DFT results

formula & space group & system & theory & remark & result \\
\hline
tetragonal Al2BiS4 & P4/nnc & - & r2SCAN meta-GGA & - & mean on site force constant (Bi) 94 N/m; mean on site force constant (Al) 207 N/m; mean on site force constant (S) 144 N/m \\
rhombohedral Al2CaAs2O7 & R32 & - & r2SCAN meta-GGA & signs depend on the cell's orientation & piezoelectric stress coefficient (e11) 0.23 C/m²; piezoelectric stress coefficient (e14) 0.03 C/m² \\
tetragonal Ca3BN3 & P4/mmm & - & HSE06 + spin-orbit coupling & - & undoped Seebeck coefficient (900 K) -213 μV/K \\
monoclinic ErTlP2Se6 & P21 & - & r²SCAN+rVV10 and r²SCAN & signs depend on the cell's orientation & piezoelectric strain coefficient (d34) -3.6 pC/N; piezoelectric strain coefficient (d36) -1.7 pC/N \\
tetragonal Hg2GeSe4 & I-4 & - & r²SCAN+rVV10 and r²SCAN & - & mean longitudinal polar phonon 15 meV \\
calcite-type manganese(II) carbonate & - & - & PBEsol+U & - & strongest infrared line 1393 cm-1; strongest infrared line's intensity 3152 km/mol; total infrared intensity 4011 km/mol; highest polar longitudinal frequency 1544 cm-1 \\
tetragonal bismuth copper oxyselenide & P4/nmm & electrons & HSE06 + spin-orbit coupling & - & highest power factor over relaxation time (300 K) 7.3 ×10¹⁰ W/(m K² s); highest power factor over relaxation time (600 K) 26 ×10¹⁰ W/(m K² s); highest power factor over relaxation time (900 K) 50 ×10¹⁰ W/(m K² s) \\
cubic MnY2Se4 & Fd-3m & - & r²SCAN+rVV10 & - & isochoric specific heat at 298 K 0.305 J/(g K) \\